Simulation summary

We ran HSE06 on the neutral carbon self-interstitial (Cᵢ) in Ti₄TaC₄ in I4/m, tetragonal (36-atom supercell, elemental reference states) (remark: doubtful: it includes the strain energy of another functional's geometry) and found that its formation energy is -2.53 eV.

We ran BEEF-vdW on a neutral scandium antisite on the platinum site (ScPt) (site 2 of 3) in La₂ScPt₄Ga₃ in P4̄m2, tetragonal (supercell size: 30 atoms) and found that its mean density of states in a window of roughly ±0.4 eV centred on EF is 0.703 states/eV per atom.

When a molybdenum-on-zirconium substitution (MoZr) in Zr₄FeCo in I422, tetragonal (sublattice concentration 1/16) is calculated with PBEsol, the substitution energy is 0.78 eV.

We ran PBEsol on the (100) face of PdCrO₄ in Cmmm, orthorhombic (9.4 Å thin film) and found that its net magnetic moment μ is 0.19 Bohr magnetons per atom.

We ran r2SCAN+D3(BJ) on ordered ReS₀.₅Se₁.₅ in P1̄, triclinic and found that its directional harmonic mean hole mass ⟨1/mh*⟩⁻¹ is 1.102 m_0.

We ran r²SCAN on Ag₂AuVSe₄ in P4̄2m, tetragonal and found that its E_form is -0.36 eV per atom.

When the (010) surface of TiSiGe in Fdd2 (6.5 Å film) is calculated with PBEsol, the workfunction is 4.02 eV.

We ran PBEsol on GdNi4Ge in Cmmm and found that its mean density of states in a window of roughly ±0.4 eV centred on EF is 0.666 states/eV per atom, its spin polarization near EF is 1.49 %, its Hill-averaged shear modulus GH is 71.04 GPa, its Young's modulus (Voigt–Reuss–Hill average) is 186.0 GPa, its largest on-site spin moment is 6.952 Bohr magnetons and its Voigt-Reuss-Hill Poisson ratio ν_VRH is 0.309.

When N substituting for O (4-fold site) in Y2Zr2O7 in C2/m (1 in 21) is calculated with HSE06, the theoretical largest gap near EF is 2.862 eV, the theoretical E_LUMO − E_HOMO is 2.364 eV, the total spin magnetic moment of the cell is 1 Bohr magnetons and the largest on-site spin moment is 0.704 Bohr magnetons.

When Zr₃TaN₂ in Cmcm, orthorhombic is calculated with PBEsol (remark: without LO-TO splitting), the maximum zone-center phonon frequency (no LO-TO splitting) is 571 1/cm.

When HfMoWO₉ in P4mm, tetragonal is calculated with PBEsol (remark: doubtful: two programs disagree under PBEsol), the net magnetic moment μ is 0.16 Bohr magnetons per atom.

When the (100) face of NbCoP in Pnma, orthorhombic (6.1 Å thin film) is calculated with r²SCAN, the mean density of states in a window of roughly ±0.2 eV centred on EF is 0.819 states/eV per atom.

We ran PBEsol on MgBe₂Te₃ in Cc, monoclinic and found that its E_form is -0.47 eV per atom.

We ran r²SCAN on the (101) surface of ScV2Ga4 in I4/mmm (12.0 Å film) and found that its theoretical bandgap energy is 0.00 eV.

When a neutral gold monovacancy (VAu) in RbKAuP in Amm2, orthorhombic (supercell size: 32 atoms) is calculated with PBE0, the total spin magnetic moment of the cell is 1 Bohr magnetons and the largest on-site spin moment is 0.192 Bohr magnetons.

We ran PBEsol on a neutral phosphorus monovacancy (VP) (site 1 of 5) in In₂Al₆P₅As₃ in P3m1, trigonal (supercell size: 48 atoms) (remark: doubtful) and found that its total spin magnetic moment of the cell is 0.250 Bohr magnetons and its largest on-site spin moment is 0.023 Bohr magnetons.

When Sc5Ir3 in P-1 is calculated with PBEsol, the mean density of states in a window of roughly ±0.4 eV centred on EF is 0.751 states/eV per atom.

When MgCd₄S₃Se₂ in Cm, monoclinic is calculated with HSE06, the theoretical largest gap near EF is 1.754 eV and the theoretical E_LUMO − E_HOMO is 1.754 eV.

When BaSrBiAt in R3m, rhombohedral is calculated with HSE06, the theoretical largest gap near EF is 1.417 eV and the theoretical E_LUMO − E_HOMO is 1.417 eV.

When Zr6Co6LiNi2 in Immm is calculated with PBEsol, the mean density of states in a window of roughly ±0.4 eV centred on EF is 1.014 states/eV per atom and the formation energy referenced to the Immm phases of Zr₂Co₂Li and Zr₂Co₂Ni is -0.524 meV atom⁻¹.

We ran HISS on RbLiTe in P4/nmm, tetragonal and found that its theoretical largest gap near EF is 3.411 eV and its theoretical E_LUMO − E_HOMO is 3.411 eV.

We ran PBEsol on a germanium-on-phosphorus substitution (GeP) (site 2 of 5) in In₄Ga₂P₅As in Cm, monoclinic (sublattice concentration 1/15) and found that its substitution energy is 1.46 eV.

When ordered CoSn₀.₅Ge₀.₅ in P2₁/c, monoclinic is calculated with PET-OMat-S (machine-learned potential), the E_form is -0.13 eV per atom.

We ran PBEsol+SOC on the (110) face of Ti₃In in Fm3̄m, cubic (9.3 Å thin film) (remark: doubtful: the cells may differ in a second way, such as a distortion that only some of them made, so their differences needn't come from the stated change) and found that its mean density of states in a window of roughly ±0.2 eV centred on EF is 1.263 states/eV per atom and its largest on-site spin moment is 0.814 Bohr magnetons.